When an Al(Ni) center (4-fold site) in rhombohedral SrHfNi2Bi2 (space group R3m) (x_Al = 12.5%) is calculated with AM05, the density of states within about 0.4 eV of the Fermi level is 0.355 states/eV per atom.

When Li9Bi2Sb (space group Immm) is calculated with DFT (PBEsol) (remark: doubtful), the mean electron effective mass is 0.36 m_e.

We ran PET-OMat-S (machine-learned potential) on trigonal FeCo2Si6 (space group P-3m1) and found that its bulk modulus is 143 GPa.

We ran DFT (PBEsol) on a neutral In vacancy (site 3 of 5) in In5GaP6 (space group P3m1) (36-atom cell) and found that its mean outward shift of the defect site's first shell of neighbours is -0.277 Å and its largest shift of a host atom is 0.307 Å.

When the (10-10) surface of Pd2Si (space group P-62m) (22.4 Å film) is calculated with DFT (PBEsol), the surface energy is 1.74 J/m2.

We ran PET-OMAD-S (machine-learned potential) on trigonal Cd2HgSeTe2 (space group P3m1) and found that its lowest optical phonon at the zone centre (negative if imaginary) is 21.57 cm⁻¹.

When triclinic Ge3Si7 (space group P1) is calculated with DFT (PBEsol), the lattice constant a is 3.896 Å, the lattice constant b is 3.899 Å and the lattice constant c is 16.05 Å.

When monoclinic Cd5SSe2Te2 (space group Cm) is calculated with PET-OMat-S (machine-learned potential), the volume is 31.5 Å³/atom.